| compound | case | method | remark | energetically favoured charge state with E_F at the top of the Si0.25Ge0.75 valence band [e] | charge state with the lowest formation energy for E_F at the CBM of Si0.25Ge0.75 [e] |
|---|---|---|---|---|---|
| a Si vacancy near the interface of SiO2 on relaxed Si0.25Ge0.75(001) | 2.4 Å into the Si0.25Ge0.75 from interface 1, at a site bonded to 2 Ge + 2 Si | DFT (r2SCAN) | one site in one model; shallow levels aren't counted; the defect moves or rebonds away from this site; includes a wider rearrangement of the stack; its rebonding leaves an atom further out short of a bond | 0.00 | -3 |